half-Heusler TbNiSb was studied in r2SCAN shifted to the HSE06 gap, where its direct optical absorption coefficient α at λ = 589 nm equals 46 per μm and its limiting efficiency of a 0.5-micrometre-thick solar cell based on the direct absorption spectrum equals 4.9 %. IrPSe in P213 was studied in r2SCAN shifted to the HSE06 gap, where its direct optical absorption coefficient α at λ = 589 nm equals 0.00 per μm and its limiting efficiency of a 0.5-micrometre-thick solar cell based on the direct absorption spectrum equals 6.5 %. cubic tripotassium bismuthide was studied in r2SCAN shifted to the HSE06 gap + SOC, where its direct optical absorption coefficient α at λ = 589 nm equals 23 per μm and its limiting efficiency of a 0.5-micrometre-thick solar cell based on the direct absorption spectrum equals 8.1 %. half-Heusler ZrRuTe was studied in r2SCAN shifted to the HSE06 gap, where its direct optical absorption coefficient α at λ = 589 nm equals 2.9 per μm and its limiting efficiency of a 0.5-micrometre-thick solar cell based on the direct absorption spectrum equals 24.6 %. Within r2SCAN shifted to the HSE06 gap, the potassium sodium iridium oxide K2NaIrO6 in Fm-3m, #225 is found to have a direct optical absorption coefficient α at λ = 589 nm of 1.4 per μm and a limiting efficiency of a 0.5-micrometre-thick solar cell based on the direct absorption spectrum of 23.1 %. Within r2SCAN shifted to the HSE06 gap, intermetallic ZrIrCuSn in F-43m, #216 is found to have a direct optical absorption coefficient α at λ = 589 nm of 43 per μm and a limiting efficiency of a 0.5-micrometre-thick solar cell based on the direct absorption spectrum of 10.4 %. spinel cadmium selenochromite was studied in r2SCAN shifted to the HSE06 gap, where its direct optical absorption coefficient α at λ = 589 nm equals 8.0 per μm and its limiting efficiency of a 0.5-micrometre-thick solar cell based on the direct absorption spectrum equals 16.9 %. Within r2SCAN shifted to the HSE06 gap + SOC, Rb3NbPo4 in I-43m, #217 is found to have a direct optical absorption coefficient α at λ = 589 nm of 19 per μm and a limiting efficiency of a 0.5-micrometre-thick solar cell based on the direct absorption spectrum of 31.0 %.